formula; symmetry; case; measured; theory; remark; result
K5PdAgO2; P4/mmm; -; -; MACE-MPA-0 (machine-learned potential); -; "C44 6.93 GPa; polycrystalline Poisson's ratio ν (Hill average) 0.242; speed of sound (longitudinal, polycrystalline) 3.318 km s⁻¹; shear sound speed (polycrystalline) 1.935 km s⁻¹; ΘD (elastic) 204.8 K"
Ti-Ta-Al compound TiTa5Al2; P-4m2, #115; -; -; SevenNet-l3i5 (machine-learned potential); -; E_f -0.18 eV atom⁻¹
Ge3Si3N8; R3, #146; biaxial ε∥ = +0.75%, (0001) plane; -; LAK; -; calculated lowest direct bandgap 3.893 eV
B2Al2NP3; P3m1, #156; -; -; HSE06; -; calculated Eg 0.48 eV
Sc5SiSe4S; C2/m, #12; biaxial ε∥ = -2%, (001) plane; -; PET-OMAD-S (machine-learned potential); -; "total energy per atom referenced to zero strain 8.862 meV atom⁻¹; avg. in-plane stress (+ = tension) -3.512 GPa"
Ca-Ti-Ir-Al compound CaTiIrAl; P-42m, #111; -; -; r2SCAN+rVV10; doubtful: it includes the strain energy of another functional's geometry; E_f -0.41 eV atom⁻¹
ZrTi7N4 (zirconium titanium nitride); Amm2, #38; under uniaxial strain of +2.4% in the [100] direction; -; LDA; -; calculated Eg 0.00 eV
Mn-Ni compound MnNi5; Cmmm, #65; -; -; PBEsol+DMFT; -; "largest long-lived d-shell local moment in the paramagnetic state 3.369 μB; largest unscreened (instantaneous) d-shell local moment 3.567 μB"
CsCl-type cobalt aluminide; -; -; density 6.04 g/cm³ (given as specific gravity), a = 2.85 Å (CsCl type); r²SCAN; -; "crystal density 6.351 g cm⁻³; ⟨dNN⟩ 2.444 angstrom; lattice constant a 2.822 angstrom; Co-site bond length averaged over the 8 nearest neighbours 2.444 angstrom"
Re3Ge (rhenium germanide); Pm-3n, #223; -; -; MACE-MPA-0 (machine-learned potential); -; cell volume per atom 14.7 Å³ per atom
Be-Co-Ir-Al compound Be8CoIrAl2; P-4m2, #115; under 6 GPa pressure; -; PBEsol; -; "directionally averaged hole effective mass (harmonic mean) 0.327 m0; optical transition energy (median) 2.924 eV"
GeSi5; P3m1; -1.2% uniaxial strain along [11-20]; -; PET-MAD-S 1.6 (machine-learned potential); -; cell volume per atom 20.5 Å³ per atom
Ga2Al3BAs6; Cm, #8; -; -; PET-OMAD-S (machine-learned potential); -; cell volume per atom 21.2 Å³ per atom
silver fluoride (AgF); -; two-dimensional crystal; -; PBEsol; -; calculated Eg 0.00 eV
Mn-Pd compound MnPd5; Amm2, #38; under uniaxial strain of -1.5% in the [100] direction; -; PBEsol; -; cell volume per atom 14.4 Å³ per atom
Ta-Fe-Pd compound TaFePd4; Cmmm, #65; -; -; HSE06; -; "DOS within ~0.4 eV of EF 0.424 states/eV per atom; largest single-site spin moment (m_max) 3.286 μB"